DFT results

At the HSE06 on r2SCAN geometries level, an O vacancy (charge +1; the missing O was bonded to 3 In and 1 Zn; nearest metals In at 2.1 Å, In at 2.3 Å, In at 2.4 Å, Zn at 2.4 Å and Zn at 3.0 Å) in amorphous InGaZnO₄ (a-InGaZnO₄) (remark: not checked against measurements; a learned potential made the glass; it may ionize in a larger cell; this form is never the stable one in HSE06) shows a standard deviation of the full EPR spectrum due to In, Ga and H hyperfine splittings of 357.1 mT, a residual In, Ga and H hyperfine-induced ESR width without the dominant nucleus (SD of the full spectrum about its centre) of 59.7 mT and a PR_spin (fraction of cell, ≈170 atoms) of 0.052.